formula & space group & case & functional & V/N [Å^3/atom] \\
\hline
MoW$_3$S$_4$Se$_4$ & No. 25 & (010) plane strained biaxially by -1% & GFN1-xTB (tight binding) & 18 \\